{"compound": "slab model of the orthorhombic Pca21 ZrO2 (001) surface (free-standing, 6 cation layers)", "system": "polar axis c, with 1 × (3 O replaced by 2 N) on each face per 27 Å² cell, faces named by its polarization as cut", "method": "PBEsol on r2SCAN+rVV10 geometries", "remark": "not checked against measurements; the film left that phase as it relaxed, and what it became depends on the search", "excess energy per surface area (mean of both faces, relative to the crystal and free NH3 and H2O at 0 K) [J/m²]": 4.372, "energy relative to the bulk monoclinic (P21/c) phase and free NH3 and H2O at 0 K [meV per cation]": 1266.3, "vacuum level at the polarization's positive face minus that at its negative face [eV]": 0.47}
{"compound": "Ir/HfN/Ir sandwich with fcc (111) metal and a 4-plane B1 HfN(001) interlayer", "system": "listed from the bottom up, matched at 5:3:5 surface cells, strained by up to 2.7%, each crystal's close-packed rows turned from the last one's by 14° then 14°, the two leads aligned", "method": "PBEsol + Landauer transport", "remark": "the same calculation in r2SCAN missed its lab check on sharp joins of pure metals; an idealized interface", "specific resistance [fΩ m²]": 19.5, "mean electron reflection probability [%]": 97.4, "Landauer conductance per area [×10¹⁵ S/m²]": 0.04991}
{"compound": "boron nitride", "space_group": "F-43m, #216", "system": "hydrogen incorporated on the nitrogen sublattice", "method": "HSE06", "zero phonon line (hole capture at charge +1) [eV]": 3.13, "relaxation energy (hole capture at charge +1) [eV]": 0.96, "mean phonon energy (hole capture at charge +1) [meV]": 169, "lower bound on the Huang Rhys factor (hole capture at charge +1)": 5.7, "classical barrier to nonradiative capture (hole capture at charge +1) [eV]": 1.21, "emission peak if radiative (hole capture at charge +1) [eV]": 2.16}
{"compound": "Ti substituted at the Ta position in non-crystalline Ta75Si25", "system": "mean over sites", "method": "r²SCAN", "remark": "not checked against measurements; a learned potential made the glass; sites were chosen for an easy hop of the host's atom", "binding energy to a neighbouring Ta vacancy (positive if they attract) [eV]": 0.06, "barrier to hop into a neighbouring Ta vacancy [eV]": 0.36, "activation energy of the vacancy hop relative to Ta's own (barrier difference less binding) [eV]": -0.21}
{"compound": "iridium", "space_group": "Fm-3m, #225", "system": "free-standing 0.67 nm thick (111) film, 3 atomic layers, with 7.8 H atoms/nm² adsorbed in an ordered layer on the top face", "method": "r²SCAN", "remark": "not checked against measurements", "adsorption energy per H atom (against ½ H2, negative if bound, without zero-point energy) [eV]": -0.55}
{"compound": "adsorbate-free Cu(100) surface", "system": "ordered monolayer of the thiol C12H10S (R-SH → RS* + ½ H2, R = biphenyl-4-yl), 5.26 molecules per nm², 2 per cell", "method": "r2SCAN+rVV10 on rev-vdW-DF2 geometries", "remark": "not checked against measurements", "work function of the uncoated surface [eV]": 4.66}
{"compound": "aqueous [CoCl(OH)(H2O)4]⁺", "system": "octahedral, singlet", "method": "B3LYP-D4/C-PCM with 12 explicit outer waters", "remark": "a species may have a lower form", "mean bond length from Co to Cl [Å]": 2.254, "mean bond length from Co to hydroxide [Å]": 1.883, "mean bond length from Co to water [Å]": 1.950, "number of hydrogen bonds donated to the outer waters": 8, "number of hydrogen bonds accepted from the outer waters": 4}
{"compound": "non-crystalline Si3N4 with 4.3 NH2 and 4.3 NH groups per square nanometre and MoO2Br grafted onto N by reaction of MoO2Br2 with a surface N-H group (HBr released)", "system": "H2 adsorbed, 1.16 nm² cell", "method": "HSE06-D3(BJ)//r2SCAN+rVV10", "remark": "not checked against measurements; one patch of a glass that a learned potential made; the precursor's own reaction is doubtful; the slab has a lower form", "molecular adsorption energy (negative if bound) [eV]": -0.13}
{"compound": "F-terminated α-Al2O3(0001) (15.3 F/nm²)", "system": "reaction Al(OH)3* → Al vacancy + Al(OH)3(g) at a top Al atom (originally bonded to 3 O and 3 F), 1.37 nm² cell", "method": "RPBE//r2SCAN+rVV10", "remark": "not checked against measurements", "desorption energy of the etch product [eV]": 2.62}
{"compound": "MoNiP2", "space_group": "P6_3/mmc, #194", "system": "r2SCAN structure", "method": "r2SCAN with spin–orbit coupling + Boltzmann transport with a constant mean free path", "remark": "not checked against measurements", "transverse orbital magnetoresistance Δρ/ρ (averaged over three axes, with field times mean free path at 100 T nm) [%]": 1.4, "transverse orbital magnetoresistance Δρ/ρ (averaged over three axes, with field times mean free path at 1000 T nm) [%]": 56, "longitudinal orbital magnetoresistance Δρ/ρ (averaged over three axes, with field times mean free path at 100 T nm) [%]": 0.56, "longitudinal orbital magnetoresistance Δρ/ρ (averaged over three axes, with field times mean free path at 1000 T nm) [%]": 12}
{"compound": "aqueous oxidation of the Si-Si bond of SiH2(OH)-SiH2PH2 (a cluster model of phosphorus-doped silicon) by HO2⁻", "system": "3 further explicit waters, etchant at 1 mol/L, multistep oxidation", "method": "DLPNO-CCSD(T)/CBS//B3LYP-D4 plus ωB97M-V/SMD solvation", "remark": "this method missed its lab check; the change with temperature is unreliable", "log10 of the Eyring rate per bond in s⁻¹ (80 °C, 1 mol/L of etchant)": 7.2}
{"compound": "two-atom system of uncharged Ar and Pt in free space", "system": "lowest electronic state found, classical scattering by the repulsive part of the potential, by centre-of-mass energy", "method": "scalar-relativistic ωB97M-V", "remark": "not checked against measurements", "momentum-transfer cross section (at 100 eV) [Å²]": 4.21, "momentum-transfer cross section (at 300 eV) [Å²]": 2.66, "momentum-transfer cross section (at 1000 eV) [Å²]": 1.47, "momentum-transfer cross section (at 3000 eV) [Å²]": 0.761}
{"compound": "atomic N adsorbed on bare anatase TiO2(101)", "system": "coverage 0.86 per nm²", "method": "rev-vdW-DF2//r2SCAN+rVV10", "remark": "not checked against measurements", "adsorption energy (negative if bound) [eV]": -2.01, "adsorption energy (against half a free N2 molecule) [eV]": 3.14}
{"compound": "an O vacancy in amorphous Ga-Zn oxide (Ga:Zn = 1:2)", "system": "156-atom sample no. 7, Fermi level at the conduction band minimum, against ½O2", "method": "HSE06 (relaxed in HSE06)", "remark": "a learned potential made the glass; not checked against measurements", "formation energy at the most stable site (charge +2) [eV]": 2.98, "formation energy at the most stable site (charge 0) [eV]": 2.82}
{"compound": "vanadium disilicide", "space_group": "P6_222, #180", "system": "slip by 1/3[11-20] on (0001), between atomic planes 2.11 Å apart", "method": "r²SCAN", "remark": "not checked against measurements; this method probably overstates the magnetism", "greatest restoring stress (relaxed only along the normal) [GPa]": 29.28}
{"compound": "β-Ga2O3", "space_group": "C2/m", "system": "vacancy of Ga next to a vacancy of O, in its lowest form at each charge", "method": "HSE06", "remark": "not checked against measurements", "relaxation volume (charge -1, Fermi level at the valence band top) [Å³]": -0.9, "relaxation volume (charge -1, Fermi level at the conduction band bottom) [Å³]": -8.3, "slope of the formation energy with tensile biaxial strain in the (001) plane (charge -1, Fermi level at the valence band top) [meV/%]": 147, "slope of the formation energy with tensile strain under uniaxial stress along [100] (charge -1, Fermi level at the valence band top) [meV/%]": -34}
{"compound": "pristine Si(001)(2×1)", "system": "band of the As-H stretch of AsH2 bonded to Si (the higher in wavenumber of 2 such; one mode per cell) at the reacting site after the step AsH3(g) → AsH2* + H* (at neighbouring atoms of two dimers in one row (bare Si and bare Ge)), 2.4 nm² cell", "method": "PBEsol", "remark": "the product may have lower forms", "harmonic wavenumber [cm-1]": 2064}
{"compound": "non-crystalline InGaZnO4 formed by cooling at 3 kelvin per picosecond", "system": "Zn atom (bonded to 4 O at 1.94 to 2.06 Å), defect-free, quenched sample 3", "method": "r²SCAN", "remark": "such values missed their lab check; a learned potential made the glass", "quadrupole coupling C_Q of ⁶⁷Zn [MHz]": -15.0, "field-gradient asymmetry η": 0.46}
{"compound": "the reactant complex of the gas-phase oxidative addition RhCl(PF3) + SiH2Cl2 → Rh(SiH2Cl)Cl2(PF3)", "system": "triplet", "method": "ωB97X-D3(BJ)", "Si-Cl distance (bond that the reaction breaks) [Å]": 2.02, "Si-Cl Mayer bond order (bond that the reaction breaks)": 1.24, "Rh-Si distance (bond that the reaction forms) [Å]": 2.30, "Rh-Si Mayer bond order (bond that the reaction forms)": 0.71, "Rh-Cl distance (bond that the reaction forms) [Å]": 3.80, "Rh-Cl Mayer bond order (bond that the reaction forms)": 0.02}
{"compound": "Mn substituting for Al at the (112)[1-10] symmetric tilt grain boundary in θ-CuAl2", "system": "1.21 solute atoms per nm²", "method": "LDA + Landauer transport", "remark": "the same calculation in r2SCAN missed its lab check on pure metals' clean boundaries; may include another fault beside the boundary; a lower structure may exist; what a magnetic solute adds depends strongly on the functional; may not be converged", "specific resistance added to the clean boundary's [fΩ m²]": 0.111, "specific resistance [fΩ m²]": 0.605, "mean electron reflection probability [%]": 38.7, "Landauer conductance per area [×10¹⁵ S/m²]": 0.6401}
{"compound": "wurtzite gallium nitride", "system": "phosphorus incorporated on the nitrogen sublattice next to arsenic incorporated on the nitrogen sublattice, charge +2, C1 symmetry, local vibrational mode: the 2nd highest of 2, in a phonon gap", "method": "r²SCAN", "remark": "its lab check passed, but had no case like this", "harmonic wavenumber [cm-1]": 448}
{"compound": "gas-phase reaction MoOCl4 + HF → MoOFCl3 + HCl", "method": "ωB97M(2)//PBE0-D3(BJ)", "remark": "not checked against measurements; the barrier from the reactants' complex may be much higher", "activation enthalpy at 298 K (one step, from separated reactants) [kJ/mol]": 22.0}
{"compound": "Sn(NMe2)4 adsorbed on W(110), with half a layer of O in threefold hollows (2×1)", "system": "coverage 0.88 per nm², intact", "method": "r2SCAN+rVV10", "remark": "at best metastable, as a reacted form is lower in r2SCAN+rVV10", "deformation energy of the surface [eV]": 0.62, "deformation energy of the adsorbate [eV]": 1.19, "interaction energy of the deformed adsorbate and surface [eV]": -4.42, "nonlocal dispersion term of the adsorption energy [eV]": -1.34}
{"compound": "Hf0.5Zr0.5O2, polar orthorhombic Pca21 structure, O sublattice 1.56% vacant with no charge compensation", "system": "(111) film at -2% biaxial strain, one quasi-random Hf16Zr16O63 cell", "method": "r2SCAN+rVV10", "mean Bader charge of Hf [e]": 2.72, "mean Bader charge of Zr [e]": 2.61, "mean Bader charge of O [e]": -1.36}